orthorhombic tantala [Cmmm, orthorhombic] ((010) in-plane biaxial strain of +1.2%) was studied in PBEsol, where its longest center-to-vertex distance in the O coordination polyhedron equals 2.179 Å and its strain component in the direction normal to (010) equals -0.722 %.
cubic Sc$_{4}$TiMn$_{24}$ [I$\bar{4}$3m, cubic] was studied in PBE, where its magnetic moment equals 0.21 μB per atom.